Computed values

rev-vdW-DF2 predicts that Mo_6/m-ZrO2(-111) (clean surface) (unreacted with the surface) (remark: the same calculation in r2SCAN+rVV10 missed its lab check) has a heaped or upright minus flat-lying energy difference of -1.18 eV. r2SCAN meta-GGA gives Pt diffusing interstitially in indium(III) phosphide (path: the lowest for long-range travel, charge 0) (remark: it may have changed its form; this method missed its lab check) a minimum hopping barrier among orientations at ε_biaxial = +2% in the (001) plane of 0.930 eV. rev-vdW-DF2 gives *CH3OH → *CH2OH + *H on CO*-precovered Mo(321), 9.0 CO* nm⁻² (1.11 nm² cell) (remark: not checked against measurements; the layer rearranges into a higher form than its reference, and a lower one may exist; the layer has a lower arrangement that the search missed; the search may have missed a lower arrangement of the layer) a Δ_rE for separately adsorbed species of 0.21 eV. RPBE-D3//r2SCAN+rVV10 predicts that Si2H6 adsorbed on α-cristobalite SiO2(101) with 4.9 F per nm² (coverage 0.61 per nm², intact) (remark: not checked against measurements) has an adsorption energy (negative if bound) of -0.29 eV.